Computed values

SrRhCuSb$_{2}$ (space group P4/nmm) | DFT (r2SCAN) | rhodium 4d occupation number per atom 8.6 | barycentre of the filled part of the Rh 4d band referenced to the Fermi energy -2.65 eV | copper 3d occupation number per atom 9.8 | barycentre of the filled part of the Cu 3d band referenced to the Fermi energy -2.94 eV | antimony 5s occupation number per atom 1.7 | barycentre of the filled part of the Sb 5s band referenced to the Fermi energy -9.81 eV
YSc$_{5}$Ag$_{4}$ (space group P4/mmm) | DFT (r2SCAN) | yttrium 4d occupation number per atom 2.3 | barycentre of the filled part of the Y 4d band referenced to the Fermi energy -0.85 eV | scandium 3d occupation number per atom 1.8 | barycentre of the filled part of the Sc 3d band referenced to the Fermi energy -1.43 eV | silver 4d occupation number per atom 9.7 | barycentre of the filled part of the Ag 4d band referenced to the Fermi energy -5.30 eV